We ran r²SCAN on aluminum impurity at the (10-11)[1-210] symmetric tilt boundary in hexagonal close-packed ruthenium (one solute atom per 0.66 nm²) (remark: this method missed its lab check) and found that its segregation energy at the most stable site, relative to a substitutional site in bulk Ru (negative = favorable segregation) is -0.51 eV.